[transition-state theory on r²SCAN+rVV10] pristine Ru(0001), reaction HfCp(NMe2)3 → C11H22HfN3* + H* (by C-H scission; HfCp(NMe2)3 = (cyclopentadienyl)tris(dimethylamido)hafnium) at a full inhibitor layer of methanesulfonic acid (bound by MeSO3H → CH3SO3* + ½ H2; 5.7 per nm²), less one molecule per cell,, 1.57 nm² supercell, gas pressure 10 Pa (remark: not checked against measurements; a product has no bond to the surface, and might desorb; the inhibitors move aside, over an unknown barrier; with estimated vibrations): log10 of the rate constant of the reverse reaction in s⁻¹ at 250 °C = 1.3